DFT results

DFT-r2SCAN run on CoInSn [Fddd] finished: calculated band gap with spin-orbit coupling = 0.00 eV
r²SCAN+rVV10 run on BaSc2As2 [I4/mmm, No. 139] finished: plasma frequency = 1.43 eV, rms Fermi velocity = 2.33 ×10⁵ m/s, resistivity times mean free path = 65.0 ×10⁻¹⁶ Ω m², lowest plasma frequency = 0.72 eV, highest plasma frequency = 1.67 eV, resistivity times mean free path along best axis = 48.1 ×10⁻¹⁶ Ω m²
DFT-r2SCAN run on Ti6Zn5Al [Cmmm, No. 65] finished: plasma frequency = 2.45 eV, rms Fermi velocity = 2.36 ×10⁵ m/s, resistivity times mean free path = 20.3 ×10⁻¹⁶ Ω m², lowest plasma frequency = 2.42 eV, highest plasma frequency = 2.48 eV, resistivity times mean free path along best axis = 20.0 ×10⁻¹⁶ Ω m²
DFT-HSE06 run on CrAl [P4/nmm, No. 129] finished: calculated band gap = 0.00 eV